Calculated properties

Task: estimate the LAK result for FeAl₂Cd₄ (C2/m) (remark: doubtful: it includes the strain energy of another functional's geometry).
Answer: formation energy referenced to the Cmcm phases of FeAl₆ and FeCd₆ 133.0 meV atom⁻¹